Crystal	Space group	Case	Method	Hydrogen–nitrogen bond distance in the defect center [Å]	H...O separation between the hydrogen of the defect and the closest acceptor it points towards [Å]
theta-Al2O3	C2/m	N on O's site next to interstitial H, charge 0, at a 3-fold site of O, Cs symmetry	RPBE at r2SCAN's lattice	1.016	2.184